tetragonal Cr$_7$Sn (I4/mmm) by DFT (r2SCAN) (remark: doubtful) → elastic constant C13 64.55 GPa, elastic constant C33 118.9 GPa, elastic constant C44 100.8 GPa, largest spin moment on one atom 3.457 μB, Poisson's ratio (Hill average) 0.176, longitudinal speed of sound in a polycrystal 5.373 km/s
tetragonal Ga$_2$SiSe (I$\bar{4}$2d) by PBEsol+D3 → elastic constant C13 50.41 GPa, elastic constant C33 99.27 GPa, elastic constant C44 43.23 GPa, median energy of the optical transitions 3.382 eV, Poisson's ratio (Hill average) 0.284, longitudinal speed of sound in a polycrystal 4.994 km/s
tetragonal BeGeN$_2$ (I$\bar{4}$2d) by DFT (r2SCAN) → elastic constant C13 140.3 GPa, elastic constant C33 358.1 GPa, elastic constant C44 204.5 GPa, Poisson's ratio (Hill average) 0.203, longitudinal speed of sound in a polycrystal 9.136 km/s, transverse speed of sound in a polycrystal 5.576 km/s
tetragonal Ca$_2$ZrO$_2$Se$_2$ (I4/mmm) by DFT (r2SCAN) → elastic constant C13 30.18 GPa, elastic constant C33 98.61 GPa, elastic constant C44 40.15 GPa, Poisson's ratio (Hill average) 0.224, longitudinal speed of sound in a polycrystal 5.930 km/s, transverse speed of sound in a polycrystal 3.538 km/s
tetragonal MgCd$_3$Te$_4$ (P$\bar{4}$m2) by DFT-PBEsol → elastic constant C13 34.65 GPa, elastic constant C33 50.19 GPa, elastic constant C44 18.65 GPa, Poisson's ratio (Hill average) 0.350, longitudinal speed of sound in a polycrystal 3.306 km/s, transverse speed of sound in a polycrystal 1.589 km/s
trigonal Mg$_5$ZnSTe$_5$ (P3m1) by DFT-PBEsol → elastic constant C13 28.16 GPa, elastic constant C33 66.71 GPa, elastic constant C44 10.89 GPa, Poisson's ratio (Hill average) 0.352, longitudinal speed of sound in a polycrystal 3.842 km/s, transverse speed of sound in a polycrystal 1.837 km/s
tetragonal Ta$_5$Mn$_4$Co (P4/mmm) by DFT (r2SCAN) → elastic constant C13 144.2 GPa, elastic constant C33 444.3 GPa, elastic constant C44 99.51 GPa, largest spin moment on one atom 1.629 μB, Poisson's ratio (Hill average) 0.291, longitudinal speed of sound in a polycrystal 5.412 km/s
tetragonal ZrGaAl$_2$ (P4/mmm) by hybrid DFT (HSE06) → elastic constant C13 64.45 GPa, elastic constant C33 172.2 GPa, elastic constant C44 60.92 GPa, Poisson's ratio (Hill average) 0.266, longitudinal speed of sound in a polycrystal 5.915 km/s, transverse speed of sound in a polycrystal 3.338 km/s
rhombohedral AgCrTe$_2$ (R$\bar{3}$m) by DFT (r2SCAN) → elastic constant C13 30.65 GPa, elastic constant C33 168.3 GPa, elastic constant C44 1.87 GPa, largest spin moment on one atom 3.259 μB, Poisson's ratio (Hill average) 0.386
tetragonal Ca$_3$PbSe$_4$ (P4/mmm) by DFT-PBEsol → elastic constant C13 17.65 GPa, elastic constant C33 122.0 GPa, elastic constant C44 21.49 GPa, Poisson's ratio (Hill average) 0.248, longitudinal speed of sound in a polycrystal 4.328 km/s, transverse speed of sound in a polycrystal 2.504 km/s
tetragonal Mg$_2$Co$_2$Pb (P4/mbm) by DFT-PBEsol → elastic constant C13 55.00 GPa, elastic constant C33 106.1 GPa, elastic constant C44 43.30 GPa, largest spin moment on one atom 0.589 μB, Poisson's ratio (Hill average) 0.333, longitudinal speed of sound in a polycrystal 4.205 km/s
hexagonal LiTaTe$_2$ (P6$_3$/mmc) by WC → elastic constant C13 37.27 GPa, elastic constant C33 80.20 GPa, elastic constant C44 38.15 GPa, Poisson's ratio (Hill average) 0.237, longitudinal speed of sound in a polycrystal 3.690 km/s, transverse speed of sound in a polycrystal 2.165 km/s
tetragonal KGaPbS$_4$ (I$\bar{4}$), in the KGaSnS$_4$ lattice by DFT (r2SCAN) → elastic constant C13 14.95 GPa, elastic constant C33 24.22 GPa, elastic constant C44 8.35 GPa, Poisson's ratio (Hill average) 0.311, longitudinal speed of sound in a polycrystal 3.024 km/s, transverse speed of sound in a polycrystal 1.583 km/s
SmSnO (P4/nmm), on the lattice of LuSnO by DFT-PBEsol → elastic constant C13 73.92 GPa, elastic constant C33 141.3 GPa, elastic constant C44 35.92 GPa, largest spin moment on one atom 5.011 μB, Poisson's ratio (Hill average) 0.330, longitudinal speed of sound in a polycrystal 4.164 km/s
trigonal Pb$_4$Cd$_2$Se$_5$Te (P$\bar{3}$m1) by hybrid DFT (HSE06) → elastic constant C13 39.83 GPa, elastic constant C33 81.32 GPa, elastic constant C44 30.24 GPa, Poisson's ratio (Hill average) 0.300, longitudinal speed of sound in a polycrystal 3.341 km/s, transverse speed of sound in a polycrystal 1.787 km/s
tetragonal Y$_2$MnNi$_4$Sb$_3$ (P$\bar{4}$m2) by DFT-PBEsol → elastic constant C13 105.0 GPa, elastic constant C33 161.6 GPa, elastic constant C44 25.04 GPa, largest spin moment on one atom 3.409 μB, Poisson's ratio (Hill average) 0.374, longitudinal speed of sound in a polycrystal 4.567 km/s
tetragonal Fe$_7$Ir (P4/mmm) by DFT-PBEsol → elastic constant C13 169.9 GPa, elastic constant C33 307.8 GPa, elastic constant C44 125.3 GPa, largest spin moment on one atom 2.514 μB, Poisson's ratio (Hill average) 0.300, longitudinal speed of sound in a polycrystal 5.731 km/s
rhombohedral SrLu$_2$HfO$_6$ (R$\bar{3}$) by DFT-PBEsol → elastic constant C13 62.41 GPa, elastic constant C33 195.4 GPa, elastic constant C44 54.84 GPa, Poisson's ratio (Hill average) 0.279, longitudinal speed of sound in a polycrystal 5.134 km/s, transverse speed of sound in a polycrystal 2.841 km/s
AuCu2Ag (P4/mmm) by DFT-PBEsol → elastic constant C13 145.7 GPa, elastic constant C33 168.2 GPa, elastic constant C44 76.76 GPa, Poisson's ratio (Hill average) 0.376, longitudinal speed of sound in a polycrystal 4.080 km/s, transverse speed of sound in a polycrystal 1.817 km/s
tetragonal Sc$_3$Co$_2$Zn (P4/mmm) by DFT-PBEsol → elastic constant C13 79.94 GPa, elastic constant C33 156.6 GPa, elastic constant C44 54.80 GPa, Poisson's ratio (Hill average) 0.292, longitudinal speed of sound in a polycrystal 5.563 km/s, transverse speed of sound in a polycrystal 3.017 km/s
tetragonal Nb$_4$ZrFe$_5$ (P4/mmm), P = 6 GPa by DFT-PBEsol → elastic constant C13 184.4 GPa, elastic constant C33 316.5 GPa, elastic constant C44 52.36 GPa, largest spin moment on one atom 1.090 μB, Poisson's ratio (Hill average) 0.383, longitudinal speed of sound in a polycrystal 5.881 km/s
tetragonal WRu$_2$Zn (P4/mmm) by HSE12 → elastic constant C13 160.7 GPa, elastic constant C33 343.3 GPa, elastic constant C44 122.2 GPa, Poisson's ratio (Hill average) 0.295, longitudinal speed of sound in a polycrystal 5.499 km/s, transverse speed of sound in a polycrystal 2.964 km/s
rhombohedral Mg$_2$LaBiO$_6$ (R3) by DFT-PBEsol → elastic constant C13 59.40 GPa, elastic constant C33 150.0 GPa, elastic constant C44 58.02 GPa, Poisson's ratio (Hill average) 0.270, longitudinal speed of sound in a polycrystal 5.372 km/s, transverse speed of sound in a polycrystal 3.015 km/s
NiAgIr6 (P4/mmm) by DFT (r2SCAN) → elastic constant C13 230.4 GPa, elastic constant C33 433.0 GPa, elastic constant C44 153.9 GPa, largest spin moment on one atom 1.048 μB, Poisson's ratio (Hill average) 0.307, longitudinal speed of sound in a polycrystal 4.959 km/s
tetragonal LiAlS$_2$ (I$\bar{4}$2d) by DFT-PBEsol → elastic constant C13 42.83 GPa, elastic constant C33 61.34 GPa, elastic constant C44 32.94 GPa, Poisson's ratio (Hill average) 0.312, longitudinal speed of sound in a polycrystal 6.056 km/s, transverse speed of sound in a polycrystal 3.166 km/s
trigonal Ca$_2$CdO$_3$ (P$\bar{3}$m1), in the Ca$_2$MgO$_3$ lattice by DFT (r2SCAN) → elastic constant C13 144.6 GPa, elastic constant C33 281.1 GPa, elastic constant C44 94.93 GPa, Poisson's ratio (Hill average) 0.310, longitudinal speed of sound in a polycrystal 7.532 km/s, transverse speed of sound in a polycrystal 3.955 km/s
D022 ZrAl$_3$ (I4/mmm) by DFT (r2SCAN) → elastic constant C13 47.80 GPa, elastic constant C33 215.5 GPa, elastic constant C44 98.13 GPa, Poisson's ratio (Hill average) 0.176, longitudinal speed of sound in a polycrystal 7.508 km/s, transverse speed of sound in a polycrystal 4.708 km/s
trigonal CaPb$_2$S$_3$ (P$\bar{3}$m1) by DFT-PBEsol → elastic constant C13 46.19 GPa, elastic constant C33 93.87 GPa, elastic constant C44 49.12 GPa, Poisson's ratio (Hill average) 0.265, longitudinal speed of sound in a polycrystal 4.142 km/s, transverse speed of sound in a polycrystal 2.343 km/s
MgCd3S2Se2 (R3m) by PBEsol+D3(BJ) → elastic constant C13 45.24 GPa, elastic constant C33 89.20 GPa, elastic constant C44 12.35 GPa, Poisson's ratio (Hill average) 0.387, longitudinal speed of sound in a polycrystal 4.088 km/s, transverse speed of sound in a polycrystal 1.755 km/s
tetragonal Zr$_2$WAl (P4/mmm), in the Ti$_2$WAl lattice by DFT-PBEsol → elastic constant C13 197.8 GPa, elastic constant C33 308.3 GPa, elastic constant C44 103.6 GPa, Poisson's ratio (Hill average) 0.344, longitudinal speed of sound in a polycrystal 5.907 km/s, transverse speed of sound in a polycrystal 2.879 km/s
Al7As4Sb3 (R3) by DFT-PBEsol → elastic constant C13 33.69 GPa, elastic constant C33 122.7 GPa, elastic constant C44 30.40 GPa, Poisson's ratio (Hill average) 0.270, Vickers hardness (empirical estimate) 5.177 GPa, longitudinal speed of sound in a polycrystal 5.222 km/s
Sr2AsBr (R-3m) by HISS → elastic constant C13 16.85 GPa, elastic constant C33 42.25 GPa, elastic constant C44 16.35 GPa, Poisson's ratio (Hill average) 0.242, longitudinal speed of sound in a polycrystal 3.640 km/s, transverse speed of sound in a polycrystal 2.123 km/s